compound  system  method  remark  transition level above valence band of amorphous ZrO2 (+2/+1) [eV]
O vacancy near the amorphous ZrO2/amorphous Al2O3 interface  0.9 angstroms inside the Al2O3 (amorphous) from interface 1  HSE06 hybrid DFT  one site in one model; a metastable level; includes a wider rearrangement of the stack; a lower structure may be missing; this method missed its lab check  4.55